Calculated properties

r²SCAN predicts that Al2Pt4MgLa (R-3m) has an absorption of a small sphere in water (400 to 700 nm) of 23 μm²/μm³ and an absorption of a small sphere in water (700 to 1350 nm) of 3.5 μm²/μm³.